Calculated properties

| crystal | case | functional | remark | result |
|---|---|---|---|---|
| Si(100)-(2×1), with one Br on each dimer atom | one impact of a neutral 50 eV Ar atom, incident at 75° from the normal, on a line that passes 1.68 Å from Br 2.1 Å above the top and 0.29 Å from Br 2.1 Å above the top, slab at 0 K, depths below the host's highest atom, negative above it | r2SCAN molecular dynamics | one trajectory, not a mean | ΔE_pot at 25.9 fs 0.80 eV; ΔE_pot at 30.2 fs 1.87 eV; ΔE_pot at 55.7 fs 1.43 eV; ΔE_pot at 81.5 fs 4.02 eV; ΔE_pot at 84.2 fs 4.66 eV; ΔE_pot at 99.1 fs 0.68 eV |
| bare Pt(111) | one impact of a neutral 4 eV Xe atom, incident at 45° from the normal, on a line that passes 1.59 Å from Pt at the top and 1.69 Å from Pt at the top, slab at 0 K, depths below the host's highest atom, negative above it | r2SCAN molecular dynamics | one trajectory, not a mean | ΔE_pot at 143.3 fs 1.55 eV; ΔE_pot at 173.3 fs 1.26 eV; ΔE_pot at 245.3 fs 1.04 eV; ΔE_pot at 281.3 fs 1.03 eV; ΔE_pot at 317.3 fs 0.82 eV; ΔE_pot at 389.3 fs 0.42 eV |
| pristine W(110) after an uptake of 7.1 Cl atoms nm⁻² | recoil ejection of Cl from the surface, kick along the outward normal to the Cl atom, which has 3 Cl-W bonds to the surface and is outermost, 0.85 nm² cell at 0 K, one trajectory after a recoil of 4.3 eV | r2SCAN molecular dynamics | the fragment may still share charge with the slab where its flight was stopped | ΔE_pot at 10.65 fs 0.59 eV; ΔE_pot at 23.43 fs 1.52 eV; ΔE_pot at 38.42 fs 2.26 eV; ΔE_pot at 53.03 fs 2.70 eV; ΔE_pot at 73.34 fs 3.04 eV; ΔE_pot at 96.33 fs 3.25 eV |
| rearranged form of amorphous SiO2 with F | one impact of a neutral 15 eV Ar atom, incident along the normal, aimed at a point 0.1 Å from the middle of the widest gap between the top atoms, on a line that passes 1.84 Å from F 0.5 Å below the top and 1.56 Å from O 1.2 Å below the top, slab at 0 K, depths below the host's highest atom, negative above it | r2SCAN molecular dynamics | the total energy wasn't well conserved; one trajectory, not a mean; a learned potential made the glass | ΔE_pot at 1.3 fs -0.02 eV; ΔE_pot at 8.9 fs 0.07 eV; ΔE_pot at 16.6 fs 0.75 eV; ΔE_pot at 24.7 fs 2.72 eV; ΔE_pot at 33.7 fs 3.30 eV; ΔE_pot at 43.4 fs 2.61 eV |